Formula & Space group & Method & Remark & Result & observed \\
\hline
CaPd2Sb2 & I4/mmm & DFT (r2SCAN) & - & volume-normalized absorption cross section of a small nanosphere in water (400–700 nm) 19 μm²/μm³; volume-normalized absorption cross section of a small nanosphere in water (700–1350 nm) 10 μm²/μm³ & - \\
Cs2Te2 & Pbam & r2SCAN+rVV10 & - & 5p-projected electron count per Cs site in the occupied bands 6.0; mean energy of the filled cesium 5p states measured from the valence band edge -8.89 eV; 5s-projected electron count per Te site in the occupied bands 1.8; mean energy of the filled tellurium 5s states measured from the valence band edge -10.32 eV; 5p-projected electron count per Te site in the occupied bands 4.8; mean energy of the filled tellurium 5p states measured from the valence band edge -1.67 eV & - \\
La4AgTe2Se & P2/m & r2SCAN+rVV10 & - & net spin magnetisation including spin-orbit coupling 0.48 μB per formula unit & - \\
Mg2AgAl2 & C2/m & DFT (r2SCAN) & - & 4d-projected electron count per Ag site in the occupied bands 9.8; band center ε_4d − E_F of occupied Ag states -5.69 eV; 3p-projected electron count per Al site in the occupied bands 2.8; band center ε_3p − E_F of occupied Al states -3.40 eV & - \\
CuMnGeS4 & Imma & DFT (r2SCAN) & - & stiffness coefficient c44 57.1 GPa; stiffness coefficient c55 55.3 GPa; stiffness coefficient c66 15.1 GPa & - \\
Y2MgPd5Zn2 & P4/mbm & DFT (r2SCAN) & - & shortest Pd–Zn distance 2.50 angstrom; shortest Y–Zn distance 2.77 angstrom; shortest Mg–Pd distance 2.82 angstrom & - \\
Ag9Si2O8(NO3) & P1 & hybrid DFT (HSE06) & - & theoretical bandgap 1.5 eV & - \\
BaS2F10 & C2/c & r2SCAN + SOC & - & r²SCAN energy gap with spin-orbit interaction 5.14 eV & - \\
Nd3FeO6 & Cmc21 & r2SCAN+U & - & B_0 136 GPa & - \\
Li3Cd2RhO6 & C2/m & DFT (r2SCAN) & - & Bader volume averaged over Li sites 3.2 Å3; Bader volume averaged over Cd sites 14.2 Å3; Bader volume averaged over Rh sites 10.1 Å3; Bader volume averaged over O sites 13.6 Å3 & - \\
V8W3Al & R3m & DFT (r2SCAN) & - & 3d-projected electron count per V site in the occupied bands 4.0; band center ε_3d − E_F of occupied V states -1.59 eV; 5d-projected electron count per W site in the occupied bands 5.0; band center ε_5d − E_F of occupied W states -2.07 eV; 3p-projected electron count per Al site in the occupied bands 2.6; band center ε_3p − E_F of occupied Al states -2.88 eV & - \\
Pt4AgZn5 & P4/mmm & DFT (r2SCAN) & metallic, and in good metals electrons carry most of the heat & B/G ratio 2.71; longitudinal acoustic velocity 4.20 km/s; transverse acoustic velocity 2.09 km/s; mean acoustic wave velocity 2.34 km/s; Debye temp. 286 K; amorphous limit of the lattice thermal conductivity 0.78 W/(m·K) & - \\
rock salt BaO & - & hybrid DFT (HSE06) & - & theoretical bandgap 3.3 eV & band gap = 4.0 eV (rocksalt) \\
Sr2AuGa3Ge4 & P-4m2 & DFT (r2SCAN) & - & unscreened intraband plasma energy 5.24 eV; lowest bare plasma energy over all polarisations 1.71 eV; energy of the lowest plasmon mode 13.40 eV; absorptance averaged over the solar spectrum in the opaque limit 39 %; visible light transmission (VLT) through a 10 nm film 20 %; hyperbolic spectral bandwidth Δ(ħω) 0.36 eV & - \\
Tl2Cd3PuF12 & R-3m & r2SCAN+U & - & opposite-spin valence band edge below the VBM 0.19 eV; E_CBM(opposite spin) − E_CBM 0.94 eV & - \\
BaCa6Mg & R-3m & DFT (r2SCAN) & - & magnitude of C_Q(Mg) 3.31 MHz; highest ν_NQR(Mg) 0.994 MHz & - \\